First-principles data

Task: estimate the r²SCAN+SOC result for the (0001) surface of Y2Pt6P (space group R-3m) (22.7 Å film) (remark: doubtful: it includes the strain energy of another functional's geometry).
Answer: specific surface energy 1.1 J m⁻²